Calculated properties

With HISS, we obtain for Hf on Si's site near the interface of monoclinic HfO2(001) on amorphous SiO2 (4-coordinated site (all O) in amorphous SiO2, 1.6 Å away from interface 2) (remark: one site in one model; one charge is only metastable; includes a wider rearrangement of the stack; not converged with the cell's size; the same calculation in HSE06 missed its lab check) a transition level above valence band of monoclinic HfO2 (-1/-2) of 6.58 eV.